Simulation summary

Crystal, Case, Theory, Remark, Result
"C-Si-H glass (25 at.% Si and 14 at.% H, balance C, density 2.290 g/cm³)", -, r2SCAN+rVV10, a learned potential made the glass, harmonic heat capacity at 100 K 0.196 J g⁻¹ K⁻¹; harmonic heat capacity at 150 K 0.367 J g⁻¹ K⁻¹; harmonic heat capacity at 200 K 0.530 J g⁻¹ K⁻¹; harmonic heat capacity at 250 K 0.677 J g⁻¹ K⁻¹; harmonic heat capacity at room temperature 0.806 J g⁻¹ K⁻¹; harmonic heat capacity at 400 K 1.01 J g⁻¹ K⁻¹
Ta0.91Y0.09O2.41 glass, -, DFT (r2SCAN), a learned potential made the glass, static dielectric constant 18.610
Sb0.3Te0.38Se0.32 glass, -, r2SCAN+rVV10, a learned potential made the glass, harmonic heat capacity at 100 K 0.184 J g⁻¹ K⁻¹; harmonic heat capacity at 150 K 0.204 J g⁻¹ K⁻¹; harmonic heat capacity at 200 K 0.213 J g⁻¹ K⁻¹; harmonic heat capacity at 250 K 0.218 J g⁻¹ K⁻¹; harmonic heat capacity at room temperature 0.220 J g⁻¹ K⁻¹; harmonic heat capacity at 400 K 0.223 J g⁻¹ K⁻¹
amorphous Ge29Ga14Se40Te17, -, r2SCAN+rVV10, a learned potential made the glass; this method failed its lab check; its conductivities tend to be low, k_AF (T = 300 K) 0.182 W/(m K); 300 K thermal diffusivity 0.131 mm²/s
"Hf–Si–N–O glass (18.2 at.% Hf, 18.2 at.% Si, 18.2 at.% N and 45.5 at.% O)", "C_{N} defect, mean of the individual site values", DFT (r2SCAN), the same calculation in HSE06 failed its lab check in oxides; a learned potential made the glass, double donor level (+2/+1) above E_v 0.80 eV; donor level (+1/0) above E_v 0.85 eV; acceptor level (0/-1) above E_v 1.21 eV; transition level (+2/0) above E_v 0.83 eV; transition level (+1/-1) above E_v 1.03 eV; transition level (+2/-1) above E_v 0.95 eV
"silicon-carbon glass (30 at.% Si and 70 at.% C, density 2.770 g/cm³)", -, r2SCAN+rVV10, a learned potential made the glass, amorphous limit of thermal conductivity (Cahill–Pohl) at room temperature 1.7 W/(m K); high-temperature minimum thermal conductivity (Cahill model) 2.8 W/(m K); longitudinal sound velocity 10.7 km s⁻¹; shear-wave velocity V_S 6.26 km s⁻¹
Zn0.31Mg0.3In0.29Ga0.1O1.195 glass, -, r2SCAN+rVV10, a learned potential made the glass, amorphous limit of thermal conductivity (Cahill–Pohl) at room temperature 1.0 W/(m K); high-temperature minimum thermal conductivity (Cahill model) 1.1 W/(m K); longitudinal sound velocity 5.43 km s⁻¹; shear-wave velocity V_S 2.75 km s⁻¹
Si0.77Zr0.12Ti0.11O2 glass, -, r2SCAN+rVV10, a learned potential made the glass, dens. 2.645 g/cm³; elastic modulus 69.652 GPa; mean cation coordination number 4.219; average bond distance 1.708 Å; E_form -3.056 eV atom⁻¹
amorphous Ni66Si27P7, -, DFT (r2SCAN), a learned potential made the glass; some cells are partly ordered; not converged, S(300 K) -1.1 uV/K
non-crystalline W0.76B0.24, -, DFT (r2SCAN), a learned potential made the glass; this method failed its lab check, thermal conductivity κ at 100 K 1.99 W/(m K); thermal conductivity κ at 150 K 2.82 W/(m K); thermal conductivity κ at 200 K 3.63 W/(m K); thermal conductivity κ at 250 K 4.41 W/(m K); thermal conductivity κ at 400 K 6.78 W/(m K); thermal conductivity κ at 500 K 8.37 W/(m K)
Si0.7Ca0.3O1.7 glass, -, r2SCAN+rVV10, a learned potential made the glass; this method failed its lab check; its conductivities tend to be low, thermal conductivity at 600 K from Allen-Feldman theory 0.944 W/(m K)
Zn0.39In0.31Zr0.3O1.455 glass, -, r2SCAN+rVV10, a learned potential made the glass, harmonic heat capacity at 100 K 0.195 J g⁻¹ K⁻¹; harmonic heat capacity at 150 K 0.284 J g⁻¹ K⁻¹; harmonic heat capacity at 200 K 0.352 J g⁻¹ K⁻¹; harmonic heat capacity at 250 K 0.400 J g⁻¹ K⁻¹; harmonic heat capacity at room temperature 0.434 J g⁻¹ K⁻¹; harmonic heat capacity at 400 K 0.476 J g⁻¹ K⁻¹